Computed values

| Crystal | Case | Theory | Remark | Result |
|---|---|---|---|---|
| Al at the Ir(111)/β-Si₃N₄(0001) coincidence interface | most favourable interstitial site, a single solute atom per 1.60 nm², 25:3 in-plane cell ratio, misoriented by 30°, Si₃N₄ strained 3.2%/3.2% | r2SCAN | not checked against measurements; an idealized interface, with no sites tried inside the Si3N4 | E_seg relative to a substitutional site in bulk Ir (negative if bound) -0.66 eV |
| O-doped Σ9 (114)[11̄0] symmetric tilt grain boundary of fcc Ir | area per solute atom of 1.25 nm² | PBEsol | the same calculation in r2SCAN missed its lab check | segregation energy at the preferred site with respect to the substitutional position in bulk Ir (negative = exothermic) -1.55 eV |
| Cu at the coincidence interface of Ir(111) with Ta-terminated WC-type TaN(0001) | substituting on the most compressed Ir site, one solute atom per 1.02 nm², matched at 16:13 surface cells, rotated by 13.9°, TaN strained by 2.7% and 2.7% | r2SCAN | not checked against measurements; an idealized interface, with no sites tried inside the TaN | E_seg relative to a substitutional site in bulk Ir (negative if bound) -0.27 eV |
| Si at the Ir(111)/TiN(111) coincidence interface with Ti-terminated TiN | A = 1.02 nm² per solute, coincidence lattice of 16:13 surface meshes, azimuthal rotation 13.9°, TiN strained by 0.8% and 0.8% | RPBE | not checked against measurements; an idealized interface, with no sites tried inside the TiN | segregation energy at the preferred site with respect to the substitutional position in bulk Ir (negative = exothermic) -0.08 eV |
| F-decorated coherent Ir(111)/Ru(0001) interface | A = 0.77 nm² per solute, coincidence lattice of 1:1 surface meshes, azimuthal rotation 0°, Ru strained by 0.5% and 0.5% | PBEsol | not checked against measurements; an idealized interface, with no sites tried inside the Ru | segregation energy at the preferred site with respect to the substitutional position in bulk Ir (negative = exothermic) -0.30 eV |
| F at the coincidence interface of Ir(111) with Si-terminated 3C-SiC(111) | substituting on the most open Ir site, one solute atom per 0.77 nm², matched at 4:3 surface cells, rotated by 30°, SiC strained by 1.9% and 1.9% | r2SCAN | not checked against measurements; an idealized interface, with no sites tried inside the SiC; the solute relaxes over 1 Å off that site | E_seg relative to a substitutional site in bulk Ir (negative if bound) -1.74 eV |